First-principles data

With r2SCAN+D4, we obtain for a neutral Zn vacancy (site 3 of 3) in Mg2Zn5O7 (Imm2) (28-atom cell) a total magnetization of the cell of 2 Bohr magnetons and a largest on-site spin moment of 0.364 Bohr magnetons.
With DFT-LDA, we obtain for the (10-10) surface of Fr2ThI6 (P-3m1) (14.5 Å film) an ionization potential of 5.82 eV.